Experimentally, MnAl (τ, P4/mmm) has an ordered moment of 1.94 μB (for Mn). manganese aluminum (MnAl) in Pm-3m was studied in PBEsol+SOC, where its density of states within about 0.2 eV of the Fermi level equals 1.271 states/eV per atom, its largest spin moment on one atom equals 2.133 μB and its largest orbital moment on one atom, in size equals 0.045 μB.

Within HSE06 hybrid DFT, Sn6Si3C in I-4m2 (external pressure of 4 GPa) is found to have a density of states within about 0.2 eV of the Fermi level of 0.108 states/eV per atom.

SrCoCdGa2 in P4/mmm was studied in DFT (PBEsol), where its density of states within about 0.2 eV of the Fermi level equals 0.700 states/eV per atom.

CaIr2Sn7 in I4/mmm was studied in MS-B86bl, where its density of states within about 0.2 eV of the Fermi level equals 0.393 states/eV per atom.